According to PBEsol, neutral fluorine in an interstitial position (F$_{\mathrm{i}}$) in SnIn$_2$MnO$_6$ (R$\bar{3}$) (30-atom cell) (remark: not the ground state) has a density of states within about 0.4 eV of the Fermi energy of 0.130 states/eV per atom, a spin polarisation of the electronic states near the Fermi level of 91.15 %, a total magnetization of the cell of 13.92 Bohr magnetons and a max. atomic spin moment m$_s$ of 4.186 Bohr magnetons.

According to rVV10, hafnium-site lanthanum (LaHf) (next to 3 S and 3 Se) in Hf$_4$S$_4$SeTe$_3$ (P3m1) (1 in 12) has a density of states within about 0.4 eV of the Fermi energy of 0.266 states/eV per atom.

According to PBEsol, Y substituting for La in SrLaNiO4 (Cmcm) (1 in 4) has a density of states within about 0.4 eV of the Fermi energy of 0.199 states/eV per atom, a spin polarisation of the electronic states near the Fermi level of -8.31 %, a total magnetization of the cell of 1.531 Bohr magnetons and a max. atomic spin moment m$_s$ of 0.352 Bohr magnetons.

According to HSEsol, aluminum-site germanium (GeAl) (12-fold site) in Al$_3$C (R$\bar{3}$m) (1 in 21) has a density of states within about 0.4 eV of the Fermi energy of 0.193 states/eV per atom.

According to r2SCAN, oxygen-site chlorine (ClO) in La$_4$O (R$\bar{3}$m) (1 in 7) has a density of states within about 0.4 eV of the Fermi energy of 1.071 states/eV per atom.

According to AM05, a neutral zirconium monovacancy (VZr) (13-fold site) in RhZr$_6$As$_2$ (P31m) (27-atom cell) has a density of states within about 0.4 eV of the Fermi energy of 0.875 states/eV per atom.

At the LDA level, calcium-site scandium (ScCa) in Cd$_2$LaCa (Fm$\bar{3}$m) (12.5% Sc) shows a density of states within about 0.4 eV of the Fermi energy of 0.731 states/eV per atom.

At the PBEsol level, Cu$_3$BaO$_4$ (Pm$\bar{3}$n) shows a density of states within about 0.4 eV of the Fermi energy of 0.662 states/eV per atom.

At the LDA level, a neutral Te vacancy (site 7 of 9) in BiIn2Sb3Te9 (P1) (30-atom cell) shows a density of states within about 0.4 eV of the Fermi energy of 0.333 states/eV per atom.

According to r2SCAN, a neutral Nb vacancy (site 1 of 3) in TaNb7 (I4/mmm) (32-atom cell) has a density of states within about 0.4 eV of the Fermi energy of 1.331 states/eV per atom.

At the r2SCAN level, a neutral hafnium-on-vanadium antisite defect (Hf$_{\mathrm{V}}$) (site 2 of 3) in V$_3$Nb$_2$HfN$_6$ (P3m1) (48-atom cell) (remark: doubtful: the average over energy may be far from the value at the Fermi level itself, and can even change the other way) shows a density of states within about 0.4 eV of the Fermi energy of 0.348 states/eV per atom.

At the HSE06 level, aluminum-site cadmium (CdAl) (11-fold site) in Al$_8$ZnNi$_6$ (R$\bar{3}$) (1 in 16) shows a density of states within about 0.4 eV of the Fermi energy of 0.263 states/eV per atom.

According to PBEsol, a neutral N vacancy (next to 3 Cr and 3 Nb) in Nb2MoCrN4 (Pm) (32-atom cell) has a density of states within about 0.4 eV of the Fermi energy of 0.423 states/eV per atom, a spin polarisation of the electronic states near the Fermi level of 4.21 %, a total magnetization of the cell of 0.765 Bohr magnetons and a max. atomic spin moment m$_s$ of 1.720 Bohr magnetons.

According to optB88-vdW, a neutral nitrogen monovacancy (VN) (next to 3 Hf and 3 Zr) in ZrHf$_6$C$_3$N$_4$ (C2/m) (42-atom cell) has a density of states within about 0.4 eV of the Fermi energy of 0.230 states/eV per atom.

According to LDA, a neutral indium monovacancy (VIn) (next to 9 In and 3 Mg) in In$_3$Mg$_2$ (R$\bar{3}$m) (35-atom cell) has a density of states within about 0.4 eV of the Fermi energy of 0.368 states/eV per atom.

At the LDA level, Zr$_4$N$_3$ (I4/mmm) shows a density of states within about 0.4 eV of the Fermi energy of 0.487 states/eV per atom.

At the r2SCAN level, MnPd6Sb (P4/mmm) shows a density of states within about 0.4 eV of the Fermi energy of 0.615 states/eV per atom, a spin polarisation of the electronic states near the Fermi level of 0.18 % and a max. atomic spin moment m$_s$ of 4.200 Bohr magnetons.

According to vdW-DF2, a selenium atom occupying a sulfur lattice site (Se<sub>S</sub>) (next to 3 Re) in Re<sub>3</sub>SnS<sub>4</sub>Te<sub>4</sub> (R3m, No. 160) (1 in 16) has a density of states within about 0.4 eV of the Fermi energy of 0.427 states/eV per atom.

At the PBEsol level, PtRh$_2$YB (P2/m) shows a density of states within about 0.4 eV of the Fermi energy of 0.139 states/eV per atom.

According to HSE06, a neutral lanthanum monovacancy (VLa) (next to 3 S and 3 Se) in La$_8$GeSe$_4$S$_3$ (R$\bar{3}$m) (32-atom cell) has a density of states within about 0.4 eV of the Fermi energy of 0.379 states/eV per atom.

At the AM05 level, a neutral Al-on-Ru antisite in RuCoCu2Al6 (P3m1) (40-atom cell) shows a density of states within about 0.4 eV of the Fermi energy of 0.293 states/eV per atom.

At the r2SCAN level, Rh2Co2Hg2AlGa (P-4m2) shows a density of states within about 0.4 eV of the Fermi energy of 0.546 states/eV per atom, a spin polarisation of the electronic states near the Fermi level of -25.49 % and a max. atomic spin moment m$_s$ of 1.597 Bohr magnetons.

At the HSE06 level, neutral nitrogen in an interstitial position (N$_{\mathrm{i}}$) in Sn$_3$MgCa$_4$ (C2/c) (32-atom cell) shows a density of states within about 0.4 eV of the Fermi energy of 0.488 states/eV per atom.

At the SCAN level, a neutral Mo-on-Cr antisite in MoCr2 (Fd-3m) (24-atom cell) shows a density of states within about 0.4 eV of the Fermi energy of 1.171 states/eV per atom.

At the HSE06 level, Cu$_5$Ni$_2$Pt (Pbam) shows a density of states within about 0.4 eV of the Fermi energy of 0.373 states/eV per atom.

According to rev-vdW-DF2, copper-site titanium (TiCu) in Cu$_3$AsS$_4$ (P$\bar{4}$3m) (1 in 12) (remark: doubtful: the average over energy may be far from the value at the Fermi level itself, and can even change the other way) has a density of states within about 0.4 eV of the Fermi energy of 0.399 states/eV per atom.

According to GAM, Sb substituting for Ge (9-fold site) in Zr5Ge3 (Fmmm) (1 in 12) has a density of states within about 0.4 eV of the Fermi energy of 0.878 states/eV per atom.

According to HISS, ZnCuBa$_2$O$_4$ (P4/mmm) has a density of states within about 0.4 eV of the Fermi energy of 0.074 states/eV per atom.

According to vdW-DF2, Al$_3$PtRu$_2$ (Cmmm) has a density of states within about 0.4 eV of the Fermi energy of 0.313 states/eV per atom.

According to vdW-DF-cx, rocksalt scandium monoselenide (Fm$\bar{3}$m) has a density of states within about 0.4 eV of the Fermi energy of 0.651 states/eV per atom.

According to optB88-vdW, copper-site silver (AgCu) (next to 4 Al, 4 Cu and 3 Ir) in Al$_3$Cu$_4$Ir$_3$ (P$\bar{1}$) (1 in 12) has a density of states within about 0.4 eV of the Fermi energy of 0.445 states/eV per atom.

According to r²SCAN+D3(BJ)-ATM, bismuth-site zirconium (ZrBi) (site 2 of 2) in Bi$_3$Se$_4$ (R$\bar{3}$m) (1 in 12) has a density of states within about 0.4 eV of the Fermi energy of 0.505 states/eV per atom.